Computed values

amorphous InGaZnO4 (a-InGaZnO4), In atom (bonded to 5 O; 3.08 Å from the defect) at interstitial H (charge -1; as H on metal; nearest metals Zn at 1.6 Å, Ga at 1.8 Å, Ga at 2.7 Å, In at 3.1 Å and Ga at 3.3 Å)
functional: r2SCAN
remark: such values missed their lab check, which had only other elements; a learned potential made the glass; usually not the lowest form at this charge
quadrupole coupling C_Q of ¹¹⁵In: -217 MHz
field-gradient asymmetry η: 0.58